Calculated properties

According to r2SCAN, Ga4Ni3Si3 (No. 229) has a ΔH_f of -0.11 eV per atom.
According to r2SCAN, the (0001) facet of Al2LaGe2 (No. 164) has an E_vac − E_F of 4.26 eV.